LiAuMoCl6 (R3); rev-vdW-DF2; crystallographic density D_x 4.219 g/cm³; average nearest-neighbor distance ⟨d_NN⟩ 2.409 Å; lattice parameter a 6.363 Å; c lattice constant 17.26 Å; ⟨d_NN⟩ (Mo site, 6-fold coordination) 2.395 Å